Calculated properties

perovskite-type SrTiO₃ with 1 Mg on the Ti sublattice and 1 vacancy on the O sublattice per 8 formula units, lowest arrangement found, stress-free, space group P1 by r²SCAN+rVV10 (remark: not checked against measurements; its symmetry isn't settled) -> effective coordination number of Ti 5.8, largest displacement of Ti from its ideal site 0.16 Å, mean bond length of Mg 1.983 Å, shortest bond of Mg 1.930 Å, effective coordination number of Mg 5, largest displacement of Mg from its ideal site 0.06 Å
centrosymmetric orthorhombic (Pbcn) HfO₂ with Ti dopants on 6.25% of the metal sites, clamped to the polar phase's (001) plane at -3% biaxial strain, in its own lowest orientation, one quasi-random Hf30Ti2O64 cell by r²SCAN+rVV10 -> effective coordination number of Ti 5.6, mean bond length of Ti 1.954 Å, effective coordination number of Hf 5.8, mean bond length of Hf 2.068 Å, effective coordination number of O 2.9, mean bond length of O 2.059 Å
perovskite-type SrTiO₃ with 1 Zn on the Ti sublattice and 1 vacancy on the O sublattice per 8 formula units, lowest arrangement found, stress-free, space group P1 by r²SCAN+rVV10 (remark: not checked against measurements; its symmetry isn't settled) -> effective coordination number of Ti 5.8, largest displacement of Ti from its ideal site 0.16 Å, mean bond length of Zn 2.000 Å, shortest bond of Zn 1.983 Å, effective coordination number of Zn 5, largest displacement of Zn from its ideal site 0.01 Å
Hf₀.₅Zr₀.₅O₂ (polar orthorhombic, Pca2_1) co-doped with La on 6.25% and Ti on 3.12% of cation sites, with charge-compensating vacancies on 1.56% of the O sublattice, stress-free, one quasi-random Zr15Hf14La2TiO63 cell by r²SCAN+rVV10 -> effective coordination number of Ti 5.7, mean bond length of Ti 2.013 Å, effective coordination number of O 3.3, mean bond length of O 2.135 Å
antipolar orthorhombic (Pbca) ZrO2 with Ti on 6.25% of the cation sites, clamped to the polar phase's (111) plane at 0% biaxial strain, in its own lowest orientation, one quasi-random Zr30Ti2O64 cell by r²SCAN+rVV10 -> effective coordination number of Ti 6.4, mean bond length of Ti 2.046 Å, effective coordination number of Zr 6.8, mean bond length of Zr 2.150 Å, effective coordination number of O 3.4, mean bond length of O 2.139 Å
monoclinic (P21/c) HfO2 with Ti on 12.5% of the cation sites, stress-free, one quasi-random Hf28Ti4O64 cell by r²SCAN+rVV10 -> effective coordination number of Ti 6.0, mean bond length of Ti 2.017 Å, effective coordination number of Hf 6.7, mean bond length of Hf 2.121 Å, effective coordination number of O 3.4, mean bond length of O 2.108 Å
non-polar orthorhombic (Pbcn) HfO2 with Ti on 3.12% of the cation sites, stress-free, one quasi-random Hf31TiO64 cell by r²SCAN+rVV10 -> effective coordination number of Ti 5.6, mean bond length of Ti 1.972 Å, effective coordination number of Hf 5.8, mean bond length of Hf 2.080 Å, effective coordination number of O 2.9, mean bond length of O 2.076 Å
Ti-doped antipolar orthorhombic Pbca Hf₀.₅Zr₀.₅O₂ with 6.25% of the cation sites occupied by Ti, clamped to the polar phase's (111) plane at -2% biaxial strain, in its own lowest orientation, one quasi-random Hf15Zr15Ti2O64 cell by r²SCAN+rVV10 -> effective coordination number of Ti 6.4, mean bond length of Ti 2.030 Å, effective coordination number of Hf 6.8, mean bond length of Hf 2.121 Å, effective coordination number of Zr 6.8, mean bond length of Zr 2.132 Å
rutile TiO₂ supercell (8 formula units) containing 2 oxygen vacancies and 4 La substituting for Ti, lowest arrangement found, stress-free, space group Cc by r²SCAN+rVV10 (remark: not checked against measurements; the rutile cell is probably only metastable; the rutile cell is partly reconstructed) -> effective coordination number of Ti 4.7, largest displacement of Ti from its ideal site 0.52 Å, largest displacement of O from its ideal site 0.91 Å
rutile TiO2 with 1 B for Ti and 1 F for O in 8 formula units, lowest arrangement found, stress-free, space group P1 by r²SCAN+rVV10 (remark: not checked against measurements) -> effective coordination number of Ti 5.6, largest displacement of Ti from its ideal site 0.17 Å, largest displacement of O from its ideal site 0.28 Å, largest displacement of F from its ideal site 0.14 Å
SrTiO₃ (perovskite, 4 f.u.) with N-for-O substitution (×2) and O vacancy (×1), lowest arrangement found, stress-free, space group P1 by r²SCAN+rVV10 (remark: not checked against measurements) -> effective coordination number of Ti 5.1, largest displacement of Ti from its ideal site 0.25 Å, largest displacement of O from its ideal site 0.48 Å, largest displacement of N from its ideal site 0.25 Å
rutile-type TiO₂ with 2 substitutional Al on the Ti sublattice and 1 vacancy on the O sublattice per 8-formula-unit cell, lowest arrangement found, (100) film at +1% biaxial strain, space group P1 by r²SCAN+rVV10 (remark: not checked against measurements) -> effective coordination number of Ti 5.4, largest displacement of Ti from its ideal site 0.44 Å, largest displacement of O from its ideal site 0.28 Å
perovskite CaTiO₃ with 1 Y substituting for Ti and 1 H interstitial per 8 formula units, lowest arrangement found, stress-free, space group P1 by r²SCAN+rVV10 (remark: not checked against measurements) -> effective coordination number of Ti 5.4, largest displacement of Ti from its ideal site 0.27 Å, mean bond length of Y 2.191 Å, shortest bond of Y 2.166 Å, effective coordination number of Y 6, largest displacement of Y from its ideal site 0.07 Å
rutile-type TiO₂ with 2 substitutional Ga on the Ti sublattice and 1 vacancy on the O sublattice per 8-formula-unit cell, lowest arrangement found, (101) film clamped to the lattice of IrO2, space group P1 by r²SCAN+rVV10 (remark: not checked against measurements; for one orientation of the dopants) -> effective coordination number of Ti 5.7, largest displacement of Ti from its ideal site 0.30 Å, largest displacement of O from its ideal site 0.25 Å
periodically repeated stack of (001)-oriented TiO₂ and ZrO₂ layers on a common anatase lattice, 1 and 1 cation planes in turn, stress-free, space group C2 by r²SCAN+rVV10 (remark: not checked against measurements) -> effective coordination number of Ti 5.5, largest displacement of Ti from its ideal site 0.16 Å, largest displacement of O from its ideal site 0.14 Å
Ge-Ti co-doped m-Hf₀.₅Zr₀.₅O₂ (P21/c), 3.12 cat% Ge and 3.12 cat% Ti, stress-free, one quasi-random Hf15Zr15GeTiO64 cell by r²SCAN+rVV10 -> effective coordination number of Ti 5.5, mean bond length of Ti 1.995 Å, effective coordination number of O 3.4, mean bond length of O 2.118 Å